{"compound": "HfCu2O3", "space_group": "P6_3/mcm", "method": "r2SCAN+U", "magnetic moment per atom [μB/atom]": 0.00}
{"compound": "B21O24N5", "space_group": "C2", "method": "HSE06 hybrid DFT", "magnetic moment per atom [μB/atom]": 0.00}
{"compound": "Cd3HgSe4", "space_group": "P-4m2", "method": "r2SCAN+rVV10", "magnetic moment per atom [μB/atom]": 0.00}
{"compound": "BaSbTe3", "space_group": "P2_1/c", "method": "r2SCAN meta-GGA", "magnetic moment per atom [μB/atom]": 0.00}
{"compound": "Sb8Se3S9", "space_group": "P-1", "method": "HSE06+D3", "magnetic moment per atom [μB/atom]": 0.00}
{"compound": "BaPt3Ge2", "space_group": "P6/mmm", "method": "r2SCAN meta-GGA", "magnetic moment per atom [μB/atom]": 0.00}
{"compound": "Po3Se4", "space_group": "P-1", "method": "r2SCAN+rVV10", "magnetic moment per atom [μB/atom]": 0.00}
{"compound": "PbYBiZrO6", "space_group": "P2/c", "method": "r2SCAN+rVV10", "magnetic moment per atom [μB/atom]": 0.00}
{"compound": "Sn2Cd2Sb3P", "space_group": "C2", "method": "r2SCAN+rVV10", "magnetic moment per atom [μB/atom]": 0.00}
{"compound": "Ga24La6Sb29", "space_group": "P-3m1", "method": "r2SCAN meta-GGA", "magnetic moment per atom [μB/atom]": 0.00}
{"compound": "SnS2", "space_group": "Fd-3m", "method": "r2SCAN+rVV10", "magnetic moment per atom [μB/atom]": 0.00}
{"compound": "SO2Cl2", "space_group": "Fdd2", "method": "optB86b-vdW", "magnetic moment per atom [μB/atom]": 0.00}
{"compound": "Ni6GeSi", "space_group": "Fm-3m", "method": "r2SCAN meta-GGA", "magnetic moment per atom [μB/atom]": 0.00}
{"compound": "W3O13P2", "space_group": "Amm2", "method": "r2SCAN+rVV10", "magnetic moment per atom [μB/atom]": 0.00}
{"compound": "Zn2CuCa", "space_group": "Cmcm", "method": "r2SCAN meta-GGA", "magnetic moment per atom [μB/atom]": 0.00}
{"compound": "CsSi8H", "space_group": "P2/m", "method": "r2SCAN meta-GGA", "magnetic moment per atom [μB/atom]": 0.00}
{"compound": "Al2Zn2La", "space_group": "I4/mmm", "method": "r2SCAN meta-GGA", "magnetic moment per atom [μB/atom]": 0.00}
{"compound": "Ga2AlO4", "space_group": "Imma", "method": "r2SCAN meta-GGA", "magnetic moment per atom [μB/atom]": 0.00}
{"compound": "Os3Sc2Ge", "space_group": "R-3m", "method": "r2SCAN meta-GGA", "remark": "the magnetic order is undecided", "magnetic moment per atom [μB/atom]": 0.23}
{"compound": "W2ScB4", "space_group": "Immm", "method": "GGA-PBEsol", "magnetic moment per atom [μB/atom]": 0.00}
{"compound": "Al6Ca3LiO12", "space_group": "R3m", "method": "r2SCAN meta-GGA", "remark": "the magnetic order is undecided", "magnetic moment per atom [μB/atom]": 0.05}
{"compound": "Fr2GeO3", "space_group": "C2/m", "method": "r2SCAN meta-GGA", "magnetic moment per atom [μB/atom]": 0.00}
{"compound": "Rb3NiO4", "space_group": "C2/m", "method": "r2SCAN+U", "remark": "the magnetic order is undecided", "magnetic moment per atom [μB/atom]": 0.12}
{"compound": "AsTe3", "space_group": "R-3m", "method": "r2SCAN+rVV10", "magnetic moment per atom [μB/atom]": 0.00}
{"compound": "VBe2N3", "space_group": "P1", "method": "r2SCAN meta-GGA", "magnetic moment per atom [μB/atom]": 0.00}
{"compound": "WRuO4", "space_group": "Pnc2", "method": "r2SCAN+U", "magnetic moment per atom [μB/atom]": 0.00}
{"compound": "Sn2ZnO3", "space_group": "Imm2", "method": "r2SCAN+rVV10", "magnetic moment per atom [μB/atom]": 0.00}
{"compound": "Zr2B2N", "space_group": "R-3m", "method": "r2SCAN meta-GGA", "magnetic moment per atom [μB/atom]": 0.00}
{"compound": "Sn2CuCoZr2", "space_group": "P-4m2", "method": "r2SCAN meta-GGA", "magnetic moment per atom [μB/atom]": 0.00}
{"compound": "Ni8FeHo7Sb8", "space_group": "F-43m", "method": "r2SCAN meta-GGA", "remark": "4f moments left out", "magnetic moment per atom [μB/atom]": 0.00}
{"compound": "CdCl2O8", "space_group": "P-3", "method": "optB86b-vdW", "magnetic moment per atom [μB/atom]": 0.00}
{"compound": "In3As2P", "space_group": "P3m1", "method": "r2SCAN+rVV10", "magnetic moment per atom [μB/atom]": 0.00}